compound  symmetry  theory  modulus of elasticity in shear [GPa]  Young's modulus (Y) [GPa]
As1 Mo7 Nb1 Se1  P4mm, #99  r²SCAN+D4  63  159
Mg2 Mn1 Pd3 Te3  Imm2, #44  DFT-r2SCAN  22  61
Ag1 Cu3 Na2 O6  C2/m, #12  r²SCAN+U  28  75
In3 Mg1 P5 Sn1  P21, #4  r²SCAN+rVV10  31  81
Cu1 O3 Ta1  C2/m, #12  r²SCAN+U  31  80
Be1 Nb1 Te1  Cmcm, #63  r²SCAN+rVV10  32  80
Nd3 Ni2 O9 Ta1  P21/c, #14  r²SCAN+U  73  192
IrAlGe  P4mm  DFT-r2SCAN  73  188
Sc1 Te1  P-6m2, #187  r²SCAN+rVV10  46  113
Ba2 Bi2 F34 Mg11 Tl2  P-1, #2  DFT-r2SCAN  34  86
Hf4 Mn1 S8  F-43m, #216  r²SCAN+rVV10  25  68
Co1 Mg1 Rh1 S4  Imma, #74  DFT-r2SCAN  43  113